DFT-PBE gives NaNbO3 (R3c) a formation energy from the elements of -2.64 eV/atom. When NaNbO3 (Pbcm) is measured, the formation enthalpy is -1315.9 kJ/mol (298 K). PBE+D3(BJ) predicts that an ultrathin sheet of monoclinic ordered GaTe0.5Se0.5 (Cm, #8) (layer number N = 1) has a cleaving energy of 0.32 J/m2.